First-principles data

Formula, Symmetry, Case, Functional, Remark, Result
Al3MnBa, Pm-3m, "neutral missing aluminum atom, supercell of 40 atoms", HSE06 hybrid DFT, "doubtful: the cells may be in different spin or electronic states, so their differences needn't come from the stated change", DOS within ~0.4 eV of EF 0.340 states/eV per atom
Co5Ni2Al7, C2/m, -, HSE06 hybrid DFT, -, DOS within ~0.4 eV of EF 0.258 states/eV per atom; near-EF spin polarization 3.96 %; largest local spin magnetic moment μ_spin 1.206 μ_B